formula, space group, functional, RI (long-wavelength limit), high-frequency relative permittivity, 589 nm refractive index, long-wavelength birefringence, refractive-index anisotropy at 589 nm, direct absorption edge (α = 1 μm⁻¹) [eV]
NiYRbS3, "P21/m, monoclinic", r²SCAN+rVV10 shifted to the HSE06 gap, 2.38, 5.67, 2.87, 0.703, 1.667, 1.98